First-principles data

C diffusion along the Σ13 (431)[-111] symmetric tilt grain boundary in fcc Cu by r²SCAN (remark: this method missed its lab check) => E_segr vs the solute in its ground-state site in bulk Cu (<0 = bound) -0.86 eV